Computed values

formula & system & method & remark & ε(+2/0) − E_VBM, a-La2O3 [eV] & ε(+1/0) − E_VBM, a-La2O3 [eV] \\
\hline
V_O defect in the interface region of a-La2O3 on a-SiO2 & 3.3 Å into the amorphous SiO2 from interface 1, at a site bonded to 2 Si & DFT-r2SCAN & one site in one model; one charge is only metastable; the same calculation in HSE06 missed its lab check & -0.03 & -0.36 \\